We ran r2SCAN meta-GGA on an ordered alloy with C substituting for 1 of 8 Si atoms in silicon (space group Fd-3m, No. 227) (neutral Si7C cell of symmetry P-43m, in shear on (111) along [11-2], other stresses relaxed) (remark: not checked against measurements; earlier instabilities weren't tested) and found that its ideal shear strength (first maximum of the true stress) is 8.78 GPa, its engineering shear strain at peak shear stress is 26.5 % and its Δτ_ideal/τ_ideal(pure host) is -7.2 %. We ran RPBE on an ordered alloy with Si substituting for 1 of 8 N atoms in aluminum nitride (space group P63mc, No. 186) (wurtzite structure, neutral Al8N7Si cell of symmetry P3m1, in shear on (10-10) along [-12-10], other stresses relaxed) (remark: not checked against measurements; earlier instabilities weren't tested) and found that its ideal shear strength (first maximum of the true stress) is 11.4 GPa, its engineering shear strain at peak shear stress is 26.6 % and its Δτ_ideal/τ_ideal(pure host) is -36.8 %.